crystal & symmetry & case & method & remark & result \\
\hline
Ru$_2$MoNb$_3$ & - & (010)-oriented slab, about 13 Å thick ({110} on the underlying cubic axes), with Ir for the outermost Ru & LDA & - & work function 4.72 eV \\
SrAsH & P21/m & - & HSE06 & - & computed band gap 1.24 eV \\
MoNbTiS$_6$ & - & free-standing 2D crystal & LDA (VWN) & doubtful: the average over energy may be far from the value at the Fermi level itself, and can even change the other way & density of states within about 0.4 eV of the Fermi level 0.644 states/eV per atom \\
PdCoP & P4/nmm & Mn dopant on a Co site (MnCo), 1 in 8 & r2SCAN+rVV10 & - & density of states within about 0.4 eV of the Fermi level 0.366 states/eV per atom \\